Calculated properties

Q: What does r2SCAN+D3(BJ)-ATM give for Ir substituting for Ta in Ba2LaTaO6 (space group R-3) (1 in 4)?
A: The substitution energy is 8.52 eV.

Task: estimate the rev-vdW-DF2 result for IrPt2Sn4 (space group R-3m).
Answer: density of states within about 0.2 eV of the Fermi level 0.349 states/eV per atom

Q: What does r2SCAN+D3(BJ) give for ordered Cd0.8Zn0.2Se (space group R3m) (remark: doubtful: it includes the strain energy of another functional's geometry)?
A: The formation energy is -0.73 eV per atom.

Q: What does HSE06 give for TmAl3 (space group Pm-3m)?
A: The magnetic moment is 0.27 μB per atom.